Computed values

Q: What does HSE06 give for ordered MgP0.5Sb1.5 [#36]?
A: The calculated smallest direct gap is 0.911 eV and the hole mass (harmonic mean over directions) is 0.187 m_e.